Computed values

According to r²SCAN, rock-salt GeS (Fm-3m) has a bulk modulus of 68 GPa. Experiment gives GeS (alpha-SnS type, Pnma) a bulk modulus of 40.7 GPa.